First-principles data

According to MS2, Ga2Al3N4As (Imm2) has a formation energy of -0.75 eV per atom.
According to SCAN, Pd4InBi (P-6m2) (remark: doubtful: it includes the strain energy of another functional's geometry) has a formation energy of -0.32 eV per atom.
According to DFT-r2SCAN, Sr2NbTiO6 (P4/mmm) (remark: doubtful) has a formation energy of -3.34 eV per atom.
According to DFT (LDA), silver gallium oxide (P3m1) has a formation energy of -1.13 eV per atom.
At the rev-vdW-DF2 level, Sn2ZnO3 (P4mm) shows a formation energy of -1.33 eV per atom.
At the RPBE level, Ti3NiSi4 (Pm) shows a formation energy of -0.52 eV per atom.
According to PBE+D3, K2NaCl3 (P-3m1) (ordering with P-3m1 symmetry, 17% of pairs unlike) (remark: doubtful: it includes the strain energy of another functional's geometry) has a formation energy of -2.20 eV per atom.
At the DFT-PBE level, AgMo3 (Pm-3m) shows a formation energy of 0.41 eV per atom.